First-principles data

HSE06 hybrid DFT predicts that Ru on Sn's site in rutile SnO2 [P42/mnm] (charge +1, spin 3/2, about D2h symmetry, nucleus: Ru with 6 O at 1.95 to 1.98 Å, part of the defect and with the most spin) (remark: not checked against measurements) has a ¹⁰¹Ru NQCC (eQV_zz/h) of 49.3 MHz and a quadrupolar asymmetry parameter η_Q of 0.35.